Computed values

| Compound | Symmetry | Method | E_f [eV/atom] |
|---|---|---|---|
| ScTi2Al7 | Cmmm | r²SCAN | -0.47 |
| Ni3CrSi4 | R3 | PBE | -0.43 |
| Be2SbO2 | P2_1/c | r²SCAN+rVV10 | -2.25 |
| VNiF8 | Pc | r²SCAN+U | -2.39 |